hexagonal CuZn3 in P63/mmc; r2SCAN meta-GGA; reflectivity at 450 nm: 67 %; reflectivity at 550 nm: 59 %; reflectivity at 633 nm: 39 %; reflectivity at 650 nm: 33 %
orthorhombic Sc2WRu3 in Cmmm; r2SCAN meta-GGA (remark: metallic, and in good metals electrons carry most of the heat); K/G: 1.91; longitudinal speed of sound: 5.70 km/s; vt: 3.16 km/s; vm: 3.52 km/s; Debye temperature: 418 K; κL,min: 1.1 W m⁻¹ K⁻¹